{"compound": "ordered AlP0.8Sb0.2", "space_group": "Cm", "system": "neutral native phosphorus interstitial, 30-atom simulation cell", "method": "DFT (PBEsol)", "remark": "doubtful: it relaxed to a cell whose proportions differ from the given one's by over 8%", "D(E) averaged from about 0.4 eV below to about 0.4 eV above EF [states/eV per atom]": 0.141}
{"compound": "IrNi6Ag", "space_group": "Fmmm", "method": "DFT (PBEsol)", "D(E) averaged from about 0.4 eV below to about 0.4 eV above EF [states/eV per atom]": 1.540, "degree of spin polarisation around EF [%]": -37.59, "highest spin magnetic moment among all atomic sites [μB]": 0.587}
{"compound": "Ru2In3Pb", "space_group": "Fmmm", "method": "DFT (r2SCAN)", "D(E) averaged from about 0.4 eV below to about 0.4 eV above EF [states/eV per atom]": 0.527}
{"compound": "ordered In0.5Ga0.5S", "space_group": "I4/mcm", "method": "r²SCAN+D4", "remark": "doubtful: the average over energy may be far from the value at the Fermi level itself, and can even change the other way", "D(E) averaged from about 0.4 eV below to about 0.4 eV above EF [states/eV per atom]": 0.079}